{"compound": "gallium(II) sulfide", "system": "sheet, -0.5% uniaxial strain in its plane, at right angles to a shortest lattice vector", "method": "PBE", "ionization potential [eV]": 6.29}